Calculated properties

According to DFT-r2SCAN, a gallium dopant on a tin site (GaSn) (site 2 of 4) in GeSi₇Sn₈ in P4̄ (1 of 16 replaced) has a lattice parameter along the a axis of 5.968 Å, a lattice parameter c of 12.03 Å, an average of the 4 shortest interatomic distances from the doping site of 2.561 Å and a lattice volume change on a per-atom basis of -1.335 %.